Computed values

TaV6W5 (Immm); DFT-r2SCAN; avg. Bader charge (Ta) 0.15 e; avg. Bader charge (V) 0.67 e; avg. Bader charge (W) -0.83 e
Ba5GaRh2O11 (Pnma); DFT-r2SCAN; avg. Bader charge (Ba) 1.59 e; avg. Bader charge (Ga) 1.85 e; avg. Bader charge (Rh) 1.65 e; avg. Bader charge (O) -1.19 e
KNaTl2O2 (Cm); DFT-r2SCAN; avg. Bader charge (K) 0.79 e; avg. Bader charge (Na) 0.87 e; avg. Bader charge (Tl) 0.46 e; avg. Bader charge (O) -1.28 e
La3IrBr3 (I4132); r2SCAN+rVV10; avg. Bader charge (La) 1.53 e; avg. Bader charge (Ir) -2.27 e; avg. Bader charge (Br) -0.78 e
Fe3NiAs4 (Pm); DFT-r2SCAN; avg. Bader charge (Fe) 0.48 e; avg. Bader charge (Ni) 0.16 e; avg. Bader charge (As) -0.40 e
Sr2RuTaO6 (Fm-3m); DFT-r2SCAN; avg. Bader charge (Sr) 1.64 e; avg. Bader charge (Ru) 1.61 e; avg. Bader charge (Ta) 2.90 e; avg. Bader charge (O) -1.30 e
LaCdAsO (P4/nmm); DFT-r2SCAN; avg. Bader charge (La) 2.03 e; avg. Bader charge (Cd) 0.42 e; avg. Bader charge (As) -1.10 e; avg. Bader charge (O) -1.36 e
TiO (titanium monoxide) (P-62m); r2SCAN+U; avg. Bader charge (Ti) 1.41 e; avg. Bader charge (O) -1.41 e
FePS (P21/c); DFT-r2SCAN; avg. Bader charge (Fe) 0.56 e; avg. Bader charge (P) 0.03 e; avg. Bader charge (S) -0.59 e
Ce2PoO2 (I4/mmm); DFT-r2SCAN; avg. Bader charge (Ce) 1.96 e; avg. Bader charge (Po) -1.24 e; avg. Bader charge (O) -1.34 e
PtS (platinum(II) sulfide) (P42/m); DFT-r2SCAN; avg. Bader charge (Pt) 0.30 e; avg. Bader charge (S) -0.30 e
Li2AgAsO4 (I-42m); DFT-r2SCAN; avg. Bader charge (Li) 0.90 e; avg. Bader charge (Ag) 0.64 e; avg. Bader charge (As) 2.78 e; avg. Bader charge (O) -1.31 e
Rb5Nb2S4Cl9 (Immm); r2SCAN+rVV10; avg. Bader charge (Rb) 0.86 e; avg. Bader charge (Nb) 1.90 e; avg. Bader charge (S) -0.40 e; avg. Bader charge (Cl) -0.73 e
VCoRhGe (I-4m2); DFT-r2SCAN; avg. Bader charge (V) 1.14 e; avg. Bader charge (Co) -0.18 e; avg. Bader charge (Rh) -0.84 e; avg. Bader charge (Ge) -0.12 e
S2O6I2F2 (P212121); r2SCAN+rVV10; avg. Bader charge (S) 4.03 e; avg. Bader charge (I) 0.67 e; avg. Bader charge (O) -1.33 e; avg. Bader charge (F) -0.72 e
SrCa8Ag2 (C2/m); DFT-r2SCAN; avg. Bader charge (Sr) 0.74 e; avg. Bader charge (Ca) 0.61 e; avg. Bader charge (Ag) -2.80 e